Simulation summary

| Compound | Symmetry | System | Method | Calculated band gap [eV] |
|---|---|---|---|---|
| monoclinic ordered Sr0.5Ca0.5AlSiO4F | No. 5 | -2.25% biaxial strain in the (010) plane, other dimensions held | HSE06 hybrid DFT | 7.49 |
| rhombohedral Au3LiNa2C6 | No. 155 | - | HSE06 hybrid DFT | 2.81 |